First-principles data

Task: estimate the ωB97M-V//ωB97X-D3(BJ) result for gaseous ZnMe(NMe2) (name: (dimethylamido)(methyl)zinc).
Answer: N 2p weight in the hole orbital created by vertical ionization 75 %, H 1s weight in the hole orbital created by vertical ionization 19 % and hole-orbital RMS radius (vertical ionisation) 1.5 Å

Task: estimate the ωB97M-V//ωB97X-D3(BJ) result for gaseous HNiPr2 (name: diisopropylamine).
Answer: N 2p weight in the hole orbital created by vertical ionization 70 %, C 2p weight in the hole orbital created by vertical ionization 12 %, H 1s weight in the hole orbital created by vertical ionization 11 %, N 2s weight in the hole orbital created by vertical ionization 4 % and hole-orbital RMS radius (vertical ionisation) 1.5 Å

Q: What does ωB97M-V//ωB97X-D3(BJ) give for gaseous PCl2(NHtBu) (name: (tert-butylamino)dichlorophosphine)?
A: The N 2p weight in the hole orbital created by vertical ionization is 40 %, the Cl 3p weight in the hole orbital created by vertical ionization is 24 %, the P 3p weight in the hole orbital created by vertical ionization is 13 %, the P 3s weight in the hole orbital created by vertical ionization is 9 %, the C 2p weight in the hole orbital created by vertical ionization is 7 % and the hole-orbital RMS radius (vertical ionisation) is 2.0 Å.

Q: What does ωB97M-V//ωB97X-D3(BJ) give for gaseous Mo(NtBu)2(NMe2)2 (name: bis(tert-butylimido)bis(dimethylamido)molybdenum)?
A: The N 2p weight in the hole orbital created by vertical ionization is 81 %, the H 1s weight in the hole orbital created by vertical ionization is 15 % and the hole-orbital RMS radius (vertical ionisation) is 2.4 Å.

Q: What does ωB97M-V//ωB97X-D3(BJ) give for gaseous Sn(NEtMe)4 (name: tetrakis(ethylmethylamido)tin)?
A: The N 2p weight in the hole orbital created by vertical ionization is 77 %, the H 1s weight in the hole orbital created by vertical ionization is 14 %, the C 2p weight in the hole orbital created by vertical ionization is 6 % and the hole-orbital RMS radius (vertical ionisation) is 2.0 Å.

Task: estimate the ωB97M-V//ωB97X-D3(BJ) result for gaseous LaCl2(NMe2) (name: dichloro(dimethylamido)lanthanum).
Answer: N 2p weight in the hole orbital created by vertical ionization 68 %, H 1s weight in the hole orbital created by vertical ionization 17 %, La 5d weight in the hole orbital created by vertical ionization 9 % and hole-orbital RMS radius (vertical ionisation) 1.6 Å

Q: What does ωB97M-V//ωB97X-D3(BJ) give for gaseous GeH3(NEt2) (name: (diethylamino)germane)?
A: The N 2p weight in the hole orbital created by vertical ionization is 70 %, the H 1s weight in the hole orbital created by vertical ionization is 17 %, the C 2p weight in the hole orbital created by vertical ionization is 8 % and the hole-orbital RMS radius (vertical ionisation) is 1.6 Å.

Q: What does ωB97M-V//ωB97X-D3(BJ) give for gaseous SnCl3(NEt2) (name: trichloro(diethylamido)tin)?
A: The N 2p weight in the hole orbital created by vertical ionization is 69 %, the H 1s weight in the hole orbital created by vertical ionization is 11 %, the C 2p weight in the hole orbital created by vertical ionization is 9 %, the Cl 3p weight in the hole orbital created by vertical ionization is 4 % and the hole-orbital RMS radius (vertical ionisation) is 1.6 Å.

Q: What does ωB97M-V//ωB97X-D3(BJ) give for gaseous SiCl3(NEt2) (name: trichloro(diethylamino)silane)?
A: The N 2p weight in the hole orbital created by vertical ionization is 67 %, the C 2p weight in the hole orbital created by vertical ionization is 13 %, the Cl 3p weight in the hole orbital created by vertical ionization is 7 %, the H 1s weight in the hole orbital created by vertical ionization is 7 % and the hole-orbital RMS radius (vertical ionisation) is 1.7 Å.

Task: estimate the ωB97M-V//ωB97X-D3(BJ) result for gaseous SnCl3(NHtBu) (name: (tert-butylamido)trichlorotin).
Answer: N 2p weight in the hole orbital created by vertical ionization 73 %, C 2p weight in the hole orbital created by vertical ionization 12 %, Cl 3p weight in the hole orbital created by vertical ionization 5 % and hole-orbital RMS radius (vertical ionisation) 1.6 Å

Task: estimate the ωB97M-V//ωB97X-D3(BJ) result for gaseous BH2(NEt2) (name: (diethylamino)borane).
Answer: N 2p weight in the hole orbital created by vertical ionization 59 %, C 2p weight in the hole orbital created by vertical ionization 16 %, B 2p weight in the hole orbital created by vertical ionization 15 %, H 1s weight in the hole orbital created by vertical ionization 8 % and hole-orbital RMS radius (vertical ionisation) 1.6 Å

Q: What does ωB97M-V//ωB97X-D3(BJ) give for gaseous GeH3(NEtMe) (name: (ethylmethylamino)germane)?
A: The N 2p weight in the hole orbital created by vertical ionization is 70 %, the H 1s weight in the hole orbital created by vertical ionization is 21 %, the C 2p weight in the hole orbital created by vertical ionization is 5 % and the hole-orbital RMS radius (vertical ionisation) is 1.6 Å.

Task: estimate the ωB97M-V//ωB97X-D3(BJ) result for gaseous TiF3(NMe2) (name: (dimethylamido)trifluorotitanium).
Answer: N 2p weight in the hole orbital created by vertical ionization 61 %, H 1s weight in the hole orbital created by vertical ionization 17 %, Ti 3d weight in the hole orbital created by vertical ionization 12 %, C 2p weight in the hole orbital created by vertical ionization 5 %, F 2p weight in the hole orbital created by vertical ionization 4 % and hole-orbital RMS radius (vertical ionisation) 1.6 Å

Q: What does ωB97M-V//ωB97X-D3(BJ) give for gaseous HMe-amd (name: N,N'-dimethylacetamidine)?
A: The N 2p weight in the hole orbital created by vertical ionization is 81 %, the H 1s weight in the hole orbital created by vertical ionization is 10 %, the C 2p weight in the hole orbital created by vertical ionization is 7 % and the hole-orbital RMS radius (vertical ionisation) is 1.7 Å.

Q: What does ωB97M-V//ωB97X-D3(BJ) give for gaseous Ta(NtBu)Br3 (name: tribromo(tert-butylimido)tantalum)?
A: The N 2p weight in the hole orbital created by vertical ionization is 47 %, the Br 4p weight in the hole orbital created by vertical ionization is 24 %, the Ta 5d weight in the hole orbital created by vertical ionization is 14 %, the C 2p weight in the hole orbital created by vertical ionization is 12 % and the hole-orbital RMS radius (vertical ionisation) is 2.1 Å.

Q: What does ωB97M-V//ωB97X-D3(BJ) give for gaseous GaH2(NH2) (name: amidodihydridogallium)?
A: The N 2p weight in the hole orbital created by vertical ionization is 90 %, the Ga 4p weight in the hole orbital created by vertical ionization is 8 % and the hole-orbital RMS radius (vertical ionisation) is 1.1 Å.

Q: What does ωB97M-V//ωB97X-D3(BJ) give for gaseous triaz (name: the neutral radical of the 1,3-diisopropyltriazenido ligand)?
A: The N 2p weight in the hole orbital created by vertical ionization is 82 %, the N 2s weight in the hole orbital created by vertical ionization is 6 %, the H 1s weight in the hole orbital created by vertical ionization is 4 % and the hole-orbital RMS radius (vertical ionisation) is 1.6 Å.

Task: estimate the ωB97M-V//ωB97X-D3(BJ) result for gaseous nacnac (name: the neutral radical of the N,N'-dimethyl-2,4-pentanediiminato ligand).
Answer: N 2p weight in the hole orbital created by vertical ionization 47 %, C 2p weight in the hole orbital created by vertical ionization 46 %, H 1s weight in the hole orbital created by vertical ionization 6 % and hole-orbital RMS radius (vertical ionisation) 2.1 Å

Q: What does ωB97M-V//ωB97X-D3(BJ) give for gaseous BMe2(NSi2H6) (name: (disilylamino)dimethylborane)?
A: The N 2p weight in the hole orbital created by vertical ionization is 57 %, the H 1s weight in the hole orbital created by vertical ionization is 28 %, the B 2p weight in the hole orbital created by vertical ionization is 6 %, the C 2p weight in the hole orbital created by vertical ionization is 5 % and the hole-orbital RMS radius (vertical ionisation) is 1.9 Å.

Task: estimate the ωB97M-V//ωB97X-D3(BJ) result for gaseous SnCl(NMe2)2 (name: chlorobis(dimethylamido)tin) (remark: spin-contaminated).
Answer: N 2p weight in the hole orbital created by vertical ionization 54 %, Sn 5s weight in the hole orbital created by vertical ionization 13 %, Sn 5p weight in the hole orbital created by vertical ionization 12 %, H 1s weight in the hole orbital created by vertical ionization 10 %, Cl 3p weight in the hole orbital created by vertical ionization 5 % and hole-orbital RMS radius (vertical ionisation) 2.0 Å

Task: estimate the ωB97M-V//ωB97X-D3(BJ) result for gaseous SiMe(NMe2)3 (name: tris(dimethylamino)(methyl)silane).
Answer: N 2p weight in the hole orbital created by vertical ionization 69 %, H 1s weight in the hole orbital created by vertical ionization 17 %, C 2p weight in the hole orbital created by vertical ionization 8 % and hole-orbital RMS radius (vertical ionisation) 2.3 Å

Q: What does ωB97M-V//ωB97X-D3(BJ) give for gaseous SiF4(NMe3) (name: tetrafluoro(trimethylamine)silicon)?
A: The N 2p weight in the hole orbital created by vertical ionization is 50 %, the H 1s weight in the hole orbital created by vertical ionization is 18 %, the F 2p weight in the hole orbital created by vertical ionization is 14 %, the C 2p weight in the hole orbital created by vertical ionization is 10 % and the hole-orbital RMS radius (vertical ionisation) is 1.7 Å.

Q: What does ωB97M-V//ωB97X-D3(BJ) give for gaseous In(NEtMe)2 (name: bis(ethylmethylamido)indium) (remark: spin-contaminated)?
A: The N 2p weight in the hole orbital created by vertical ionization is 42 %, the In 5s weight in the hole orbital created by vertical ionization is 24 %, the In 5p weight in the hole orbital created by vertical ionization is 16 %, the H 1s weight in the hole orbital created by vertical ionization is 10 %, the contribution from outside the free atoms' occupied shells to the orbital emptied by vertical ionisation is 4 % and the hole-orbital RMS radius (vertical ionisation) is 2.2 Å.

Q: What does ωB97M-V//ωB97X-D3(BJ) give for gaseous GeH3(NiPr2) (name: (diisopropylamino)germane)?
A: The N 2p weight in the hole orbital created by vertical ionization is 71 %, the C 2p weight in the hole orbital created by vertical ionization is 14 %, the H 1s weight in the hole orbital created by vertical ionization is 9 % and the hole-orbital RMS radius (vertical ionisation) is 1.7 Å.